1. MnN2Se2 (P-3m1), +3% biaxial strain in the (0001) plane: vdW-DF2 magnetization M 0.59 Bohr magnetons per atom
2. trigonal KAgPtF6 (P312): DD-r2SCANH calculated band gap 6.40 eV
3. LaNi4Ga2Al (R-3m): SevenNet-0 (machine-learned potential) (remark: without LO-TO splitting) top zone-centre optical mode 361 cm⁻¹
4. tetragonal ScPt2Cu (P4/mmm), using the ScPt2Hg cell parameters: DFT-r2SCAN mean nearest-neighbour distance 2.886 Å, mean distance between the copper site and the 12 closest atoms 2.911 Å
5. tetragonal PdPt4Ni3 (I4/mmm): DFT-HSE06 electronic density of states near the Fermi level (within about 0.2 eV) 0.420 states/eV per atom, spin polarisation near the Fermi level -37.57 %, maximum local spin moment 1.391 μB
6. FeSn2 (Fddd), spins alternating (001) planes: DFT-PBEsol lattice constant a 5.303 Å, unit-cell parameter b 9.360 Å, c-axis lattice parameter 17.64 Å, density ρ 8.900 g/cm^3, mean nearest-neighbour distance 2.700 Å
7. NbVB2 (P-1): DFT-PBEsol average volume per atom 10.1 A^3/atom
8. hexagonal ScTiCu (P-62m): r2SCAN+rVV10 electronic density of states near the Fermi level (within about 0.2 eV) 0.837 states/eV per atom, spin polarisation near the Fermi level 46.83 %, maximum local spin moment 0.783 μB